With r²SCAN, we obtain for a Na interstitial (Na_i) in TiC (space group #225) (remark: not checked against measurements; it pushes an atom of C off its site) a solution energy (against bulk Na) of 7.32 eV.
Calculations on the reaction H2* → 2 H* on Al-terminated γ-TiAl(110) precovered with 4.4 N(CH3)2 per nm² (1.37 nm² cell) with rev-vdW-DF2 (remark: this method missed its lab check on clean surfaces' barriers; the saddle is mainly another motion than the bond's breaking; it binds differently on the clean surface) yield an energy of the transition state less that on the clean surface, both relative to the gas of -0.31 eV.
Calculations on intact adsorbed SiMe3F on hydroxylated monoclinic HfO2(-111), with 2.3 terminal OH and 2.3 bridging OH per nm² (coverage 0.76 per nm²) with r2SCAN on r2SCAN+rVV10 geometries (remark: at best metastable, as a reacted form is lower) yield a shift of the vacuum level by the adsorbate (relative to the adsorbate-free surface) of -0.66 eV.
With transition-state theory on PBEsol with r2SCAN+rVV10's prefactor, we obtain for a single Ir adatom at a B step (with a triangular microfacet), with Al in every second site of its edge, of Ir(111) (remark: the same calculation in r2SCAN+rVV10 missed its lab check on barriers; the adatom is metastable, as it's lower once it enters or rearranges the surface; the added element's arrangement is assumed; the prefactor is assumed, and may be tenfold off) a rate per path of descending the step by exchange (25 °C) of 5.3e+09 s⁻¹, a rate per path of descending the step by exchange (100 °C) of 1.8e+10 s⁻¹ and a rate per path of descending the step by exchange (250 °C) of 7.1e+10 s⁻¹.
With HISS, we obtain for an O vacancy near the interface of amorphous SiO2 on single-layer MoS2 (5.5 Å into the amorphous SiO2 from interface 2, at a site bonded to 2 Si) (remark: one site in one model; not converged with the cell's size; the same calculation in HSE06 missed its lab check) an effective correlation energy U (charge +1) of -1.76 eV.
Calculations on one impact of a neutral 35 eV Ar atom on Si(100)-(2×1), with one F on each dimer atom (incident along the normal, aimed at a point 0.1 Å from the highest atom, which is F, on a line that passes 0.11 Å from F 1.5 Å above the top and 0.60 Å from Si at the top, slab at 0 K, depths below the host's highest atom, negative above it) with r2SCAN molecular dynamics (remark: one trajectory, not a mean) yield a distance from the projectile to its nearest atom (at 1 fs) of 3.22 Å, a distance from the projectile to its nearest atom (at 6 fs) of 2.57 Å, a distance from the projectile to its nearest atom (at 11 fs) of 1.94 Å, a distance from the projectile to its nearest atom (at 16.6 fs) of 1.45 Å, a distance from the projectile to its nearest atom (at 19.4 fs) of 1.41 Å and a distance from the projectile to its nearest atom (at 32.2 fs) of 2.37 Å.
Calculations on a surface O atom (bonded to 2 Zr, and to Hf of the adsorbate; 0.7 Å below the adsorbate-free surface's top heavy atom; one of 2 alike) beside the adsorbed product of the step O-H* + Hf(NMe2)4 → O-Hf(NMe2)3* + HNMe2 on hydroxylated m-ZrO2(001) slab with 7.5 bridge-bonded OH per nm² of surface (coverage 0.93 per nm²) with r2SCAN on r2SCAN+rVV10 geometries (remark: the product may have lower forms) yield a Bader charge of O (ground state) of -1.32 e, a Bader charge of O (with the core hole, counting its charge) of -0.81 e and a range of the initial-state O 1s shifts over the like atoms (highest less lowest) of 0.33 eV.
Calculations on the recoil ejection of Cu from the surface of initially bare Cu(111), then modified (added O: 9.1 per nm²) (kick along the outward normal to the Cu atom, which has 6 Cu-Cu and 2 Cu-O bonds to the surface and lies 0.75 Å below the highest atom, 0.66 nm² cell at 0 K, one trajectory after a recoil of 7.825 eV) with r2SCAN molecular dynamics (remark: may be off, as the trajectory didn't conserve energy well) yield a magnetic moment within the Cu's atomic spheres (at 108.06 fs) of 0.20 μB, a magnetic moment within the Cu's atomic spheres (at 135.06 fs) of 0.28 μB and a magnetic moment within the Cu's atomic spheres (at 162.06 fs) of 0.39 μB.
Calculations on Pb on Mg's site in MgO (space group Fm-3m) (charge +2, atom: Mg with 6 O at 2.04 to 2.17 Å, 3.1 Å from the defect) with r2SCAN ΔSCF (remark: such values missed their lab check, which had only other elements; the frozen core may make Mg's shifts 10 to 20% too large) yield a core-level Mg 2p binding-energy shift (relative to the perfect crystal) of 0.90 eV, an initial-state part of the Mg 2p shift (relative to the perfect crystal) of 0.92 eV and a final-state (screening) part of the Mg 2p shift (relative to the perfect crystal) of -0.02 eV.
Calculations on the intermediate species in Zr–O bond rupture via H3PO4 attack on Zr(OH)3-OZr(OH)3 (a molecular model of ZrO2) in aqueous medium (6 further explicit waters, etchant at 1 mol/L, a path on which the metal first binds the new group; at this point: with the bond whole and a new group other than water on the metal) with ωB97M-V/SMD//B3LYP-D4 yield a Zr-O Wiberg bond order (bond to the leaving group) of 0.46, an intrinsic atomic orbital charge on the central Zr of 1.75 e and an intrinsic atomic orbital charge on the leaving O of -0.83 e.
With ωB97M-V/SMD//B3LYP-D4, we obtain for the SiF3-OSiH3 cluster model of SiO2 at the second transition state of silicon–oxygen bond scission by OH⁻ in aqueous medium (2 further explicit waters, etchant at 1 mol/L, associative path; at this point: Si-O forms) a Si-O Wiberg bond order (bond to the leaving group) of 0.63, an intrinsic atomic orbital charge on the central Si of 1.96 e, an intrinsic atomic orbital charge on the leaving O of -1.03 e and a Si-O Wiberg bond order (forming bond) of 0.14.
With GGA-PBEsol, we obtain for the band of the umbrella of CH3 bonded to N (mixed with the antisymmetric deformation of CH3 bonded to Si; 2 modes per cell) at the reacting site before the step O-H* + O-SiMe2(NMe2)* → (O)2SiMe2* + HNMe2 (earlier: SiMe2(NMe2)2 binds at O-H and loses NMe2 as HNMe2) on amorphous InGaZnO4 slab bearing 6.9 OH per square nanometer of surface (1.2 nm² cell) (remark: not checked against measurements; one small patch, and a learned potential made the glass) an infrared intensity (per cell, field normal to the surface) of 3.8 km/mol.
Calculations on the gas-phase reaction Ti(CH3O)F3 + CH3OH → Ti(CH3O)2F2 + HF with transition-state theory with Eckart tunneling on r2SCAN-D4//ωB97X-D3(BJ) (remark: the same calculation in ωB97M-V missed its lab check on rates) yield a log10 of the rate constant in cm³ molecule⁻¹ s⁻¹ (100 °C, high-pressure limit) of -15.8, a log10 of the rate constant in cm³ molecule⁻¹ s⁻¹ (200 °C, high-pressure limit) of -15.5, a log10 of the rate constant in cm³ molecule⁻¹ s⁻¹ (300 °C, high-pressure limit) of -15.2 and a log10 of the rate constant in cm³ molecule⁻¹ s⁻¹ (400 °C, high-pressure limit) of -15.0.
With RPBE on r2SCAN geometries, we obtain for Si migration by the interstitial mechanism in TiTaN2 (space group I41/amd) (an ordered alloy) (remark: not checked against measurements; sensitive to the numerical settings) a migration barrier (along [100]) of 1.51 eV, a migration barrier (in all three dimensions) of 1.71 eV, a solution energy at the highest saddle (against bulk Si) of 9.16 eV and a migration barrier as a true interstitial, never resting on a host atom's site of 1.06 eV.
With TASK on r2SCAN+rVV10 geometries, we obtain for HfS2 (P-3m1) with P on 5.56% of the S sites (1.7×10²¹ cm⁻³) (bulk layered crystal, periodic array of neutral dopants, at the undoped r2SCAN+rVV10 lattice, no spin-orbit coupling) (remark: not checked against measurements) a Fermi level below the valence band edge (undoped host with as many holes in jellium) of 0.243 eV.
Calculations on beryllium impurity atoms dissolved in Nb2N (space group #162) (rich limits set by the pure elements or spontaneous vacancies, ignoring other compounds) with PBEsol on r2SCAN geometries (remark: not checked against measurements) yield an equilibrium activation energy of diffusion as an interstitial, from its most stable site (Nb-rich) of 3.01 eV and an equilibrium activation energy of diffusion as an interstitial, from its most stable site (N-rich) of 3.29 eV.
With LDA, we obtain for tetragonal ZrO2:La,V (P42/nmc, 3.12% La and 3.12% V relative to all cations) (stress-free, one quasi-random Zr30LaVO64 cell) (remark: not checked against measurements) a mean optical permittivity of 5.64.
With r²SCAN, we obtain for the N–Hf complex (N_O–Hf_La) in hexagonal La2O3 (charge +3, at a 4-fold site of O, C1 symmetry, atom: the defect's N, with 1 O, 1 Hf and 3 La as neighbours) an on-site force constant (stiffest axis, with all other atoms held) of 34.1 eV/Å², an on-site force constant (middle axis, with all other atoms held) of 7.69 eV/Å² and an on-site force constant (softest axis, with all other atoms held) of 4.34 eV/Å².
Calculations on Pd on Sb's site in stibnite Sb2S3 (space group Pnma) (on the 4c site with 5 S neighbours at a mean 2.70 Å) with r2SCAN+rVV10 with HSE06 band edges yield a highest stable charge of 1 e and a lowest stable charge of -3 e.
With HSE, we obtain for interstitial H near the interface of amorphous Al2O3 on amorphous Si3N4 (1.1 Å into the amorphous Si3N4 from interface 2, bonded to 1 O at charge +1, bonded to 1 Al + 1 Si at charge -1) (remark: one site in one model; shallow levels aren't counted; its depth differs with its charge) a stable charge with the Fermi level at the VBM of amorphous Si3N4 of 1 e and a stable charge with the Fermi level at the CBM of amorphous Si3N4 of -1 e.
With PBE0-D3(BJ) on r2SCAN+rVV10 geometries, we obtain for the reaction Si-N + H2S → Si-SH + H-N of one molecule with one Si-N bond in a-SiOCN containing 11 at.% H (Si40O40N18C10H14 cell) (at one 1.72 Å bond picked for a low transition state, with the attacked Si bonded to 1 O and 3 N, and the leaving N to 1 H and 2 Si at angles of 116° and 116° to the bond) (remark: the glass is a bond-switching model; the attacked bond doesn't fully break) a calculated gap of the cell at Γ (at the transition state) of 4.99 eV and a calculated gap of the cell at Γ (in the product) of 5.59 eV.
With LAK on r2SCAN geometries, we obtain for a Zn atom (bonded to 4 O; 2.51 Å from the defect) at interstitial H (charge -1; as a hydroxyl; nearest metals Zn at 2.5 Å, In at 2.6 Å, In at 2.6 Å, Ga at 2.6 Å and In at 2.9 Å) in amorphous In-Ga-Zn oxide (In:Ga:Zn = 3:1:1) (remark: such values missed their lab check; a learned potential made the glass; metals trap two of the electrons, and in HSE06 such forms are almost never as stable as charge +1; includes a lasting rearrangement of the glass) a quadrupole coupling C_Q of ⁶⁷Zn of -23.8 MHz.
With r2SCAN ΔSCF, we obtain for a W atom (bonded to 1 O at 2.31 Å and 8 W at 2.67 to 3.33 Å; 2.7 Å from the defect's centre; 0.3 Å outside the electrode's outer plane) at Si on Hf's site (2.8 Å into the monoclinic HfO2(010) from the electrode's outer plane) in a stack of W(110)/monoclinic HfO2(010)/W(110) stack (remark: atoms' shifts narrowly missed their lab check; one small model of the interface; includes a wider rearrangement of the stack; atoms move off their sites) a core-level W 4f7/2 binding energy (from the Fermi level, calibrated to one measured line) of 31.23 eV and a core-level W 4f binding-energy shift (relative to the mean line inside the electrode without the defect) of 0.20 eV.
With binary-encounter-Bethe (BEB) theory on G0W0 levels//ωB97X-D3(BJ), we obtain for gaseous B2(OH)4 (name: tetrahydroxydiboron) (remark: not checked against measurements) an electron-impact ionization rate coefficient (Maxwellian electrons, kT = 2 eV) of 1.1e-16 m³/s, an electron-impact ionization rate coefficient (Maxwellian electrons, kT = 3 eV) of 1.2e-15 m³/s, an electron-impact ionization rate coefficient (Maxwellian electrons, kT = 5 eV) of 1e-14 m³/s and an electron-impact ionization rate coefficient (Maxwellian electrons, kT = 10 eV) of 6.2e-14 m³/s.
With LAK on r2SCAN geometries, we obtain for an O atom (bonded to 1 In and 2 Ga; 2.38 Å from the defect) at interstitial H (charge -1; as H on metal; nearest metals Ga at 1.8 Å, In at 1.9 Å, In at 3.0 Å, In at 3.6 Å and In at 3.7 Å) in amorphous In-Ga mixed oxide with a molar In-to-Ga ratio of 1:1 (remark: such values missed their lab check; a learned potential made the glass; usually not the lowest form at this charge; includes a lasting rearrangement of the glass) a quadrupole coupling C_Q of ¹⁷O of 6.18 MHz.
Calculations on the removal of one surface atom as Au(g) on initially bare Au(100), after adsorbing 3.0 Cl per nm² (1.34 nm² cell) with r2SCAN+rVV10 (remark: not checked against measurements; an upper bound) yield a removal energy (at the easiest site found, with any ligands taken from the surface) of 4.24 eV.
With r²SCAN, we obtain for an ordered alloy with Mn on 1 of 16 W sites in W (space group Im-3m) (neutral W15Mn cell of symmetry Pm-3m, in tension along [100], other stresses relaxed) a volume change (at 1% tensile strain) of 0.4 %, a volume change (at 2.5% tensile strain) of 1.1 %, a volume change (at 5% tensile strain) of 2.1 %, a volume change (at 7.5% tensile strain) of 3.1 %, a volume change (at 10% tensile strain) of 3.9 % and a volume change (at 12.5% tensile strain) of 4.5 %.
With RPBE, we obtain for Pd3Be (space group #63) (remark: not checked against measurements) a ballistic conductance per area (across the (111) plane) of 0.662 ×10¹⁵ S/m² and a ballistic conductance per area (mean over all planes) of 0.606 ×10¹⁵ S/m².
Calculations on CH3NCH2 adsorbed on Al/Cu-terminated θ-CuAl2(101) with detailed balance with unit sticking on r2SCAN+rVV10//rev-vdW-DF2 (remark: the same calculation in rev-vdW-DF2 missed its lab check on binding energies) yield a log10 of the desorption rate constant in s⁻¹ (200 °C) of -0.3, a log10 of the desorption rate constant in s⁻¹ (300 °C) of 2.9 and a log10 of the desorption rate constant in s⁻¹ (400 °C) of 5.1.
With DD-PBE0 on HSE06 geometries, we obtain for Au on Si's site in 3C-SiC (space group F-43m) (3C polytype, charge -2, spin 1/2, about Cs symmetry, nucleus: C with 3 Si at 1.80 to 1.83 Å and 1 Au at 2.14 Å, 3.47 Å from the atom with the most spin, mean of 2 alike) an isotropic ¹³C hyperfine coupling a of 6.43 MHz, an axial ¹³C hyperfine coupling b (A∥ = a + 2b) of 8.59 MHz and a net spin on the atom (in its Voronoi cell) of 0.091 electrons.
With RPBE//rev-vdW-DF2, we obtain for Hf(NH)Cl2* + H* -> Hf(NH)Cl* + HCl* on Hf/N-terminated HfN (100) (remark: the path's real top is probably higher; a lower minimum lies just before the saddle; only an estimate, as no saddle converged; a reactant or product has no intact minimum) an activation barrier from the separately adsorbed reactants of 2.76 eV.
With harmonic transition-state theory on RPBE//rev-vdW-DF2, we obtain for the reaction Al(CH3CH(CH2)CH3)3* → Al(CH3CH(CH2)CH3)2* + CH3CH(CH2)CH3* on Al-terminated RuAl(100) (remark: the reactant is unbound in this method, so this means little) a log10 of the forward rate constant in s⁻¹ (200 °C) of 9.9, a log10 of the forward rate constant in s⁻¹ (300 °C) of 10.5 and a log10 of the forward rate constant in s⁻¹ (400 °C) of 11.0.